First-principles data

Within DFT (r2SCAN), Na₂Zn₂O₃ (P4₃2₁2, No. 96) ((100) in-plane biaxial strain of -1%) is found to have a CBM effective mass of 0.30 mₑ.
Within rev-vdW-DF2, HfSnS₂Se₂ (Pm, No. 6) (under 3 GPa pressure) is found to have a mean atomic volume of 23 Å^3/atom.
Within DFT-LDA, Al₂B₃N₂P₃ (Cm, No. 8) (uniaxial strain ε = +1.5% along [010]) is found to have a mean atomic volume of 12 Å^3/atom.
SnPt₂Te₆ (P-3m1, No. 164) was studied in optB88-vdW, where its D(E) averaged from about 0.2 eV below to about 0.2 eV above EF equals 0.449 states/eV per atom.
Within PBE+D3(BJ), TaWSe₄ (P-3m1, No. 164) is found to have a mean atomic volume of 21 Å^3/atom.
Within PBE+D3(BJ), ReMoS2Se2 (P3m1) is found to have a mean atomic volume of 18 Å^3/atom.
ordered Al₀.₅Ga₀.₅As (Pmn2₁, No. 31) was studied in r²SCAN0, where its calculated band gap equals 2.8 eV.
BN (P-6m2, No. 187) (+3% (0001) biaxial strain, out-of-plane dimension fixed) was studied in GFN1-xTB (tight binding), where its lowest ω_opt(Γ) (< 0 if imaginary) equals 13.16 1/cm.
CdS (P6₃mc, No. 186) was studied in DFT (r2SCAN), where its static dielectric constant ε0 equals 9. Measurements on CdS (hexagonal, P63mc) find a static permittivity of 9.1 (298 K).
Within PET-OMat-S (machine-learned potential), Ga₅AlAs₃Sb₃ (R3, No. 146) (remark: without LO-TO splitting) is found to have a highest Γ-point phonon frequency of 334 1/cm.
InGa₂N₃ (Cmc2₁, No. 36) (uniaxial strain ε = -1% along [100]) was studied in PET-OMAD-S (machine-learned potential), where its strain-induced change in total energy equals 0.902 meV/atom and its σ (uniaxial, tension positive) equals -2.290 GPa.
Y₂ScAlO₆ (P4/mmm, No. 123) (fixed La₂ScAlO₆ cell) was studied in DFT (r2SCAN), where its CBM effective mass equals 0.54 mₑ.